Calculated properties

At the hybrid DFT (HSE06) level, V_O near the orthorhombic HfO2(100)/amorphous SiO2 interface (1.8 Å into the orthorhombic HfO2 from interface 2, at a site bonded to 3 Hf, Fermi level at the VBM of orthorhombic HfO2, against O2 molecules) (remark: one site in one model; not converged with the cell's size; not checked against measurements) shows a defect formation energy in charge state +2 of -1.35 eV, a defect formation energy in charge state +1 of 2.57 eV, a defect formation energy in charge state 0 of 6.61 eV and a defect formation energy in charge state -1 of 11.81 eV. According to DFT (r2SCAN), interstitial O in amorphous In-Ga-Zn oxide (In:Ga:Zn = 4:1:1) (at a site where it rests at charge 0 as a peroxide ion, with O bonded to Zn at 2.01 Å, In at 2.21 Å, In at 2.65 Å, and O bonded to In at 2.20 Å, In at 2.26 Å, Fermi level at the conduction band minimum, against ½O2) (remark: a learned potential made the glass; not checked against measurements, and a related check on crystals missed; one site in one model) has a formation energy in charge state -2 of -0.49 eV. According to r2SCAN+rVV10//rev-vdW-DF2, Al(N(CH3)2)(Me-amd) adsorbed on Al-terminated Ni2Al3(10-11) (Me-amd: N,N'-dimethylacetamidinate) (remark: the same calculation in rev-vdW-DF2 missed its lab check) has an E_form using solid Al and CH4, NH3 and H2 gases as references of 3.54 eV. According to HISS, interstitial Ga near the interface of amorphous SiO2 on amorphous InGaZnO4 (model 2) (2.3 Å into the amorphous SiO2 from interface 2, bonded to 5 O at charge +3, bonded to 1 O at charge +1, Fermi level at the VBM of amorphous InGaZnO4, against α-Ga) (remark: one site in one model; its depth differs with its charge; a hybrid's energy for a metal is a doubtful reference; not checked against measurements) has a defect formation energy in charge state +2 of -4.82 eV. According to r2SCAN+rVV10//rev-vdW-DF2, CH2OH adsorbed on Mo(110) precovered with 1.1 PhMe per nm² (1.75 nm² cell) (remark: the same calculation in rev-vdW-DF2 missed its lab check on clean surfaces) has a formation energy taking CH4(g), H2O(g) and H2(g) as reference states of 0.71 eV. At the hybrid DFT (HSE06) level, interstitial O near the a-Al2O3/a-SiO2 interface (0.5 Å into the amorphous Al2O3 from interface 2, bonded to 1 O + 1 Si at charge +1, bonded to 1 Al + 1 Si at charge -2, Fermi level at the VBM of amorphous Al2O3, against O2 molecules) (remark: one site in one model; not checked against measurements) shows a defect formation energy in charge state 0 of 1.22 eV. According to HISS, interstitial O near the a-Al2O3/a-InGaZn4O7 interface (0.7 Å into the amorphous Al2O3 from interface 1, bonded to 1 Al + 3 Zn at charge +1, bonded to 1 Al + 1 Ga + 1 Zn at charge -2, Fermi level at the VBM of amorphous InGaZn4O7, against O2 molecules) (remark: one site in one model; the defect moves or rebonds away from this site; not converged with the cell's size; its depth differs with its charge; not checked against measurements) has a defect formation energy in charge state +1 of -0.29 eV. At the rev-vdW-DF2 level, CF2C(O)CC(CF3)O on Al/Cu-terminated θ-CuAl2(101) (remark: this method missed its lab check) shows a formation energy with H2O(g), CH4(g), HF(g) and H2(g) as reference species of 8.36 eV. According to HISS, interstitial H near the a-La2O3/a-SiO2 interface (1.6 Å from interface 2 inside amorphous La2O3, coordinated by 1 La + 1 O in the +1 charge state and by 3 La in the -1 state, Fermi level at the a-La2O3 valence-band maximum, isolated H2 molecule as reference) (remark: one site in one model; not checked against measurements) has a defect formation energy in charge state +1 of -3.94 eV and a defect formation energy in charge state -1 of 3.50 eV. According to HISS, an interstitial O2 molecule in amorphous In-Ga-Zn oxide (In:Ga:Zn = 2:1:3) (at a site beside a void where it rests at charge 0 as a triplet O2 molecule, with O bonded to Zn at 2.28 Å, and O bonded to Zn at 2.19 Å, Fermi level at the conduction band minimum, against O2 gas) (remark: a learned potential made the glass; not checked against measurements, and a related check on crystals missed; without dispersion; one site in one model) has a formation energy in charge state -1 of -0.07 eV and a formation energy in charge state -2 of -1.01 eV. At the hybrid DFT (HSE06) level, interstitial O near the a-Al2O3/a-InGaZnO4 interface (1.5 Å into the amorphous InGaZnO4 from interface 2, bonded to 1 In + 2 O at charge +2, bonded to 1 Al + 1 Ga + 1 In + 1 Zn at charge -2, Fermi level at the VBM of amorphous InGaZnO4, against O2 molecules) (remark: one site in one model; not converged with the cell's size; not checked against measurements) shows a defect formation energy in charge state +2 of -1.25 eV. According to hybrid DFT (HSE06), a-Ga-Zn-O (Ga:Zn = 1:2) containing an F_i defect (site where it relaxes to a fluoride ion in the -1 charge state, d(F–Zn) = 2.00, 2.15, 2.24 Å, EF = EC, μ_F = ½E(F2)) (remark: a learned potential made the glass; not checked against measurements; one site in one model) has a formation energy in charge state -1 of -4.03 eV.